Simulation summary

crystal & space group & case & functional & remark & result \\
\hline
CoSi$_{2}$ & Fm$\bar{3}$m & cadmium substitutional on cobalt (CdCo) & DFT-r2SCAN & not checked against measurements & solution energy (against bulk Cd and bulk Co) 3.84 eV \\
interstitial Co in amorphous TiSi$_{2}$O$_{6}$ & - & charge 0, mean over cells' lowest sites & DD-PBE0 on r2SCAN geometries & not checked against measurements; a learned potential made the glass; charge or spin leaves the guest in some cells; this method may prefer other sites & solution energy (against a free Co atom) -1.38 eV \\